Calculated properties

Within r²SCAN molecular dynamics, one impact of a neutral 25 eV Br atom on Br-passivated 2×1 Si(100) surface with each dimer atom capped by a single Br (impinging normally, impact parameters 0.93 Å (Br, 2.1 Å above the top) and 0.70 Å (Si, at the top), slab 0 K, depth below the host's uppermost atom, negative if above) (remark: one trajectory, not a mean) is found to have a substrate kinetic energy E<sub>k</sub> at 45.9 fs of 12.06 eV, a substrate kinetic energy E<sub>k</sub> at 58.8 fs of 14.05 eV, a substrate kinetic energy E<sub>k</sub> at 124.1 fs of 12.01 eV, a substrate kinetic energy E<sub>k</sub> at 268.8 fs of 7.76 eV, a substrate kinetic energy E<sub>k</sub> at 367.8 fs of 7.32 eV and a substrate kinetic energy E<sub>k</sub> at 535.8 fs of 7.89 eV.